{"formula": "bare Rh(111) slab", "case": "Cl atom (in C2H6ClSi; bonded to Si, and to Rh of the surface) of reacted SiMe2Cl2 (split into C2H6ClSi (on Rh) and Cl (on Rh)), at a coverage of 1.01/nm²", "xc": "r2SCAN on r2SCAN+rVV10 geometries", "remark": "other products may be lower", "Bader charge of Cl (ground state) [e]": -0.65, "Bader charge of Cl (with the core hole, counting its charge) [e]": -0.07, "adsorbate's gain of Bader electrons with the core hole (which overstates the charge transfer)": 0.64}